OH-terminated amorphous SiO2 (4.1 OH nm⁻²), reaction [C2H3O2]* + MoOF4 → F* + [C2H3O2]MoOF3 at a full inhibitor layer of acetic acid (bound by AcOH + OH* → C2H3O2* + H2O; 3.4 per nm²), less one molecule per cell,, supercell area 1.45 nm², p_gas = 10 Pa by transition-state theory on r2SCAN+rVV10 (remark: not checked against measurements; one patch of a glass that a learned potential made; the slab has a lower form; with estimated vibrations) → Arrhenius activation energy of desorption of the gaseous product (400 °C) 0.86 eV, log10 of the prefactor of desorption of the gaseous product in s⁻¹ (400 °C) 19.3, log10 of the rate constant of desorption of the gaseous product in s⁻¹ (400 °C) 12.8